Relaxed structures from a DFT study of these cases:
- interstitial C in PdSi (Pnma)
- interstitial C next to a vacancy of Si in PdSi (Pnma)
- the rearranged defect that replaces one Pd with C in PdSi (Pnma)
- the rearranged defect that replaces one Si with C in PdSi (Pnma)

They can include metastable forms and reference structures, such as a clean host or a free molecule. Learned potentials proposed many of the starting structures, and made any amorphous part.

A periodic cell (CPd95Si96), relaxed in r2SCAN:
192
Lattice="-11.1662 10.3421 0 11.1662 10.3421 0 0 10.3421 -12.2719" pbc="T T T"
Si 1.806 12.924 -11.838
Si -3.771 16.37 -11.836
Si 1.797 16.366 -11.806
Si -9.35 19.821 -11.836
Si -3.776 19.836 -11.846
Si 1.822 19.826 -11.84
Si 7.399 19.842 -11.798
Si -3.778 23.258 -11.819
Si 1.814 23.265 -11.843
Si 7.389 23.268 -11.837
Si -3.753 26.687 -11.777
Si 1.815 26.712 -11.834
Pd 0.02 11.201 -11.102
Pd -5.568 14.65 -11.096
Pd 0.014 14.647 -11.106
Pd -5.564 18.089 -11.102
Pd 0.024 18.102 -11.107
Pd 5.601 18.092 -11.067
Pd 0.022 21.541 -11.103
Pd -5.57 21.55 -11.107
Pd 5.6 21.569 -11.073
Pd 0.024 24.986 -11.1
Pd 0.019 28.438 -11.094
Pd 5.604 14.605 -11.047
Pd -2.777 14.643 -10.397
Pd 2.803 14.629 -10.356
Pd -8.361 18.097 -10.387
Pd -2.755 18.117 -10.42
Pd 2.811 18.099 -10.381
Pd 8.388 18.103 -10.372
Pd -8.362 21.544 -10.383
Pd -2.771 21.533 -10.371
Pd 2.812 21.559 -10.374
Pd 8.394 21.569 -10.364
Pd 2.807 24.986 -10.387
Pd -2.767 24.957 -10.345
Si -6.57 16.371 -9.653
Si -0.978 16.374 -9.661
Si -6.565 19.812 -9.658
Si -0.995 9.485 -9.648
Si -0.983 12.933 -9.638
Si 4.599 12.897 -9.62
Si 4.606 16.359 -9.637
Si -0.958 19.818 -9.646
Si 4.607 19.831 -9.642
Si -0.978 23.253 -9.636
Si 4.612 23.291 -9.627
Si -0.994 26.711 -9.648
Si 0.971 11.215 -8.766
Si 0.981 14.638 -8.759
Si -10.192 18.103 -8.758
Si -4.541 18.076 -8.789
Si 0.997 18.096 -8.76
Si -4.606 21.499 -8.755
Si 0.997 21.553 -8.76
Si 0.973 24.986 -8.768
Si 6.566 14.616 -8.729
Si -4.584 14.73 -8.726
Si 6.564 18.101 -8.742
Si 6.562 21.586 -8.74
Pd 2.759 9.476 -8.053
Pd -8.416 16.369 -8.057
Pd -2.766 16.384 -8.078
Pd -2.829 9.503 -8.033
Pd 2.777 12.895 -8.012
Pd -2.81 12.953 -8.026
Pd 2.787 16.361 -8.033
Pd 8.341 16.36 -8.032
Pd -2.789 19.803 -8.04
Pd 2.791 19.836 -8.031
Pd -2.806 23.228 -8.008
Pd 2.783 23.293 -8.02
Pd -0.05 9.5 -7.321
Pd -0.028 12.942 -7.304
Pd 5.565 12.876 -7.289
Pd -5.591 12.992 -7.295
Pd 0.001 16.364 -7.316
Pd 5.566 16.365 -7.298
Pd -5.623 16.503 -7.308
Pd -5.605 19.717 -7.322
Pd 0.008 19.822 -7.311
Pd 5.566 19.839 -7.3
Pd -0.01 23.265 -7.305
Pd -0.044 26.713 -7.321
Si -1.848 7.762 -6.595
Si 3.791 11.144 -6.577
Si -1.843 11.239 -6.572
Si 3.78 14.63 -6.577
Si 9.342 14.631 -6.577
Si -7.369 14.701 -6.579
Si -1.859 14.709 -6.553
Si -1.772 18.049 -6.591
Si -7.437 18.095 -6.562
Si 3.782 18.096 -6.586
Si -1.804 21.508 -6.564
Si 3.788 21.571 -6.58
Si -3.778 9.51 -5.688
Si 1.761 9.505 -5.725
Si 1.805 12.917 -5.683
Si 7.374 12.878 -5.672
Si -3.782 13.059 -5.671
Si -9.398 16.384 -5.726
Si 1.829 16.365 -5.695
Si 7.388 16.362 -5.688
Si -3.742 19.777 -5.73
Si 1.835 19.831 -5.695
Si 1.824 23.303 -5.681
Si -4.722 17.343 -5.265
Pd 0.008 4.312 -4.969
Pd -0.071 7.764 -4.972
Pd 5.606 11.059 -4.964
Pd -5.561 11.238 -4.967
Pd -0.009 11.221 -4.968
Pd 5.598 14.631 -4.959
Pd 0.025 14.653 -4.976
Pd -5.558 14.787 -4.954
Pd 0.079 18.101 -4.972
Pd 5.599 18.101 -4.962
Pd 0.036 21.546 -4.967
Pd 2.648 7.782 -4.32
Pd 2.802 11.178 -4.26
Pd -8.358 14.727 -4.25
Pd -2.629 18.092 -4.274
Pd -2.8 7.762 -4.243
Pd -2.791 11.255 -4.243
Pd 2.822 14.633 -4.239
Pd 8.377 14.624 -4.241
Pd -2.731 14.706 -4.212
Pd 2.828 18.1 -4.238
Pd -2.765 21.507 -4.234
Pd 2.824 21.566 -4.244
C -5.691 17.983 -3.819
Si 4.619 9.29 -3.561
Si -1.008 6.025 -3.515
Si -6.557 9.497 -3.523
Si -1.009 9.506 -3.517
Si 4.615 12.864 -3.537
Si 10.18 12.917 -3.52
Si -6.557 12.989 -3.544
Si -1.019 12.962 -3.522
Si -0.963 16.374 -3.516
Si 4.608 16.367 -3.514
Si -0.947 19.827 -3.503
Si -6.59 16.402 -3.392
Si 6.531 11.148 -2.651
Si -4.608 14.698 -2.658
Si 0.971 4.316 -2.635
Si -4.605 7.759 -2.622
Si 0.939 7.761 -2.618
Si -4.609 11.235 -2.631
Si 0.989 11.194 -2.636
Si 0.994 14.646 -2.634
Si 6.559 14.628 -2.624
Si 1.008 18.091 -2.622
Si 0.999 21.546 -2.63
Si -4.458 18.066 -2.422
Pd -2.821 6.022 -1.904
Pd 2.751 6.038 -1.856
Pd 2.806 9.448 -1.913
Pd -8.377 9.493 -1.898
Pd -2.821 9.501 -1.908
Pd 8.355 9.489 -1.882
Pd -2.815 12.946 -1.871
Pd 2.786 12.89 -1.907
Pd 8.353 12.896 -1.904
Pd -8.383 12.963 -1.909
Pd -2.799 16.355 -1.87
Pd 2.789 16.363 -1.896
Pd -0.017 2.579 -1.186
Pd -0.029 6.03 -1.171
Pd -5.6 9.492 -1.182
Pd -0.013 9.49 -1.177
Pd -0.01 12.925 -1.188
Pd 5.568 12.899 -1.183
Pd -5.599 12.958 -1.187
Pd -0.009 16.37 -1.176
Pd 5.568 16.367 -1.176
Pd -0.011 19.814 -1.174
Pd 5.577 9.498 -1.114
Pd -5.593 16.305 -1.061
Si -1.818 4.291 -0.455
Si -7.387 7.757 -0.451
Si -1.804 7.764 -0.47
Si -7.388 11.228 -0.455
Si 3.784 14.626 -0.454
Si 3.765 4.301 -0.404
Si 3.798 7.754 -0.439
Si -1.813 11.211 -0.442
Si 3.775 11.182 -0.44
Si 9.36 11.209 -0.429
Si -1.799 14.633 -0.414
Si -1.794 18.096 -0.433

A periodic cell (CPd96Si95), relaxed in r2SCAN:
192
Lattice="-11.1662 10.3421 0 11.1662 10.3421 0 0 10.3421 -12.2719" pbc="T T T"
Si 7.389 19.807 -11.851
Si -3.772 26.695 -11.874
Si 1.808 12.934 -11.834
Si -3.775 16.366 -11.843
Si 1.81 16.384 -11.838
Si -9.336 19.817 -11.827
Si -3.775 19.835 -11.843
Si 1.816 19.811 -11.842
Si 7.399 23.242 -11.84
Si -3.758 23.297 -11.837
Si 1.818 23.257 -11.837
Si 1.814 26.71 -11.814
Pd 0.024 11.203 -11.097
Pd -5.566 14.618 -11.126
Pd 0.018 14.639 -11.115
Pd -5.567 18.1 -11.117
Pd 0.014 18.106 -11.107
Pd 5.602 18.092 -11.071
Pd 0.02 21.547 -11.101
Pd -5.566 21.578 -11.12
Pd 0.03 24.966 -11.065
Pd 0.009 28.457 -11.079
Pd 5.597 14.586 -11.015
Pd 5.597 21.599 -11.022
Pd -2.77 14.632 -10.418
Pd 2.798 14.663 -10.358
Pd -8.358 18.097 -10.383
Pd -2.779 18.1 -10.415
Pd 2.809 18.093 -10.373
Pd 8.388 18.076 -10.396
Pd 2.805 21.526 -10.365
Pd 8.393 21.536 -10.358
Pd -8.36 21.559 -10.385
Pd -2.773 21.556 -10.403
Pd -2.769 25.003 -10.358
Pd 2.807 24.974 -10.376
Si -6.584 16.36 -9.697
Si -0.965 16.368 -9.675
Si -6.577 19.836 -9.686
Si -0.97 19.828 -9.665
Si -0.986 26.717 -9.653
Si -0.995 9.484 -9.642
Si -0.992 12.927 -9.65
Si 4.588 12.901 -9.608
Si 4.603 16.364 -9.627
Si 4.608 19.823 -9.63
Si -0.986 23.255 -9.631
Si 4.589 23.288 -9.614
Si 0.972 11.214 -8.764
Si -4.604 14.629 -8.804
Si 0.973 14.659 -8.76
Si -10.191 18.108 -8.763
Si -4.594 18.096 -8.785
Si 0.99 18.095 -8.762
Si 6.573 18.097 -8.757
Si 0.979 21.531 -8.759
Si -4.601 21.558 -8.794
Si 6.576 14.63 -8.722
Si 6.578 21.565 -8.725
Si 0.974 24.972 -8.742
Pd 2.757 9.506 -8.057
Pd -2.812 16.338 -8.12
Pd -8.413 16.356 -8.059
Pd -2.807 19.835 -8.092
Pd -2.811 9.477 -8.023
Pd 2.772 12.928 -8.005
Pd -2.808 12.977 -8.012
Pd 2.767 16.374 -8.008
Pd 8.357 16.375 -8.023
Pd 2.774 19.808 -8.015
Pd -2.809 23.241 -8.018
Pd 2.767 23.261 -8.01
Pd -5.623 16.343 -7.4
Pd -5.607 19.846 -7.382
Pd -0.029 9.492 -7.304
Pd -0.023 12.936 -7.332
Pd 5.568 12.885 -7.28
Pd -5.6 12.957 -7.285
Pd -0.046 16.383 -7.294
Pd 5.572 16.376 -7.293
Pd -0.039 19.813 -7.301
Pd 5.575 19.823 -7.294
Pd -0.018 23.239 -7.295
Pd -0.027 26.722 -7.31
Si -1.778 18.077 -6.669
Si -1.816 7.76 -6.576
Si -1.815 11.23 -6.58
Si 3.774 11.186 -6.558
Si 3.778 14.649 -6.563
Si 9.356 14.636 -6.581
Si -7.405 14.666 -6.565
Si -7.481 18.102 -6.642
Si 3.777 18.089 -6.56
Si -1.827 21.503 -6.562
Si 3.783 21.543 -6.569
Si -1.805 14.711 -6.532
Si -3.788 16.354 -5.805
Si -3.775 19.776 -5.756
Si -3.769 9.503 -5.674
Si 1.796 9.49 -5.695
Si 1.782 12.933 -5.668
Si 7.383 12.893 -5.669
Si -3.79 12.961 -5.672
Si -9.37 16.384 -5.7
Si 1.778 16.386 -5.659
Si 7.394 16.368 -5.683
Si 1.806 19.806 -5.676
Si 1.814 23.282 -5.669
C -3.122 18.05 -5.28
Pd -5.684 18.085 -5.171
Pd 0.01 4.307 -4.97
Pd -0.003 7.767 -4.959
Pd -5.566 11.223 -4.954
Pd 0.007 11.235 -4.963
Pd 5.602 14.631 -4.958
Pd 0.07 14.671 -4.988
Pd -5.574 14.766 -4.952
Pd 5.606 18.102 -4.952
Pd 0.035 21.527 -4.968
Pd 5.609 11.079 -4.935
Pd 0.042 18.099 -4.884
Pd -2.781 14.663 -4.278
Pd -2.756 21.496 -4.254
Pd -2.777 7.76 -4.241
Pd 2.775 7.764 -4.249
Pd -2.78 11.247 -4.236
Pd 2.818 11.192 -4.247
Pd 2.813 14.648 -4.234
Pd 8.383 14.635 -4.242
Pd -8.346 14.686 -4.244
Pd 2.819 18.093 -4.222
Pd 2.82 21.548 -4.239
Si -2.29 17.807 -3.642
Si -0.988 6.029 -3.518
Si -6.558 9.49 -3.509
Si -0.991 9.509 -3.518
Si 4.61 12.869 -3.53
Si 10.186 12.916 -3.526
Si -6.544 12.996 -3.525
Si -0.976 13.032 -3.526
Si 4.609 16.362 -3.507
Si -0.922 19.847 -3.458
Si 4.736 9.293 -3.413
Si -6.445 16.536 -3.416
Si 0.918 14.698 -2.653
Si 0.993 4.316 -2.639
Si -4.601 7.756 -2.619
Si 0.977 7.768 -2.624
Si 6.595 11.09 -2.625
Si 0.989 11.215 -2.646
Si -4.598 11.254 -2.616
Si 6.556 14.612 -2.622
Si -4.569 14.772 -2.629
Si 0.978 18.037 -2.607
Pd -4.642 18.07 -2.648
Si 0.996 21.533 -2.625
Pd -2.807 6.026 -1.904
Pd 2.768 6.055 -1.901
Pd -8.375 9.488 -1.894
Pd -2.808 9.498 -1.904
Pd 2.775 9.466 -1.905
Pd -8.387 12.938 -1.906
Pd 2.769 12.935 -1.909
Pd 8.364 12.908 -1.904
Pd -2.795 12.989 -1.896
Pd -2.712 16.264 -1.854
Pd 2.787 16.346 -1.889
Pd 8.435 9.549 -1.846
Pd -0.01 2.578 -1.189
Pd -0.014 6.028 -1.18
Pd -5.589 9.502 -1.181
Pd -0.014 9.505 -1.182
Pd -0.003 12.911 -1.173
Pd 5.574 12.854 -1.193
Pd -5.593 12.996 -1.187
Pd 5.574 16.356 -1.176
Pd 0.024 19.813 -1.156
Pd 0.05 16.373 -1.128
Pd 5.473 9.632 -1.026
Pd -5.712 16.208 -1.016
Si -1.805 4.296 -0.465
Si -7.385 7.75 -0.46
Si -1.801 7.763 -0.469
Si -7.378 11.226 -0.46
Si -1.809 11.236 -0.464
Si 3.783 14.622 -0.454
Si -1.792 18.059 -0.492
Si 3.734 4.29 -0.405
Si 3.824 7.757 -0.449
Si 3.743 11.225 -0.419
Si 9.37 11.229 -0.41
Si -1.752 14.643 -0.415
